HSE06-D3(BJ)//r2SCAN+rVV10 run on a-SiO2 with a surface OH coverage of 4.1 per nm², bis(ethylcyclopentadienyl)ruthenium adsorbed on a full inhibitor layer of acetic acid (bound by AcOH + OH* → C2H3O2* + H2O; 3.4 per nm²), surface cell area 1.45 nm² (remark: not checked against measurements; one patch of a glass that a learned potential made; the slab has a lower form) finished: molecular adsorption energy (negative if bound) = -0.85 eV
rev-vdW-DF2//r2SCAN+rVV10 run on Ru (0001), bare, tricarbonyl(1,3-cyclohexadiene)ruthenium adsorbed on a full inhibitor layer of bis(dimethylamino)dimethylsilane (bound by SiMe2(NMe2)2 → SiC6H17N2* + ½ H2; 1.9 per nm²), surface cell area 1.57 nm² (remark: not checked against measurements; it binds more strongly between the inhibitors) finished: molecular adsorption energy (negative if bound) = -0.49 eV
HSE06-D3(BJ)//r2SCAN+rVV10 run on amorphous Si3N4 with surface densities of 4.3 NH2 and 4.3 NH per nm², (cyclopentadienyl)tris(dimethylamido)hafnium adsorbed on a full inhibitor layer of methanesulfonic acid (bound by MeSO3H + NH2* → CH3SO3* + NH3; 3.4 per nm²), less one molecule per cell,, surface cell area 1.16 nm² (remark: not checked against measurements; one patch of a glass that a learned potential made; the slab has a lower form) finished: molecular adsorption energy (negative if bound) = -1.09 eV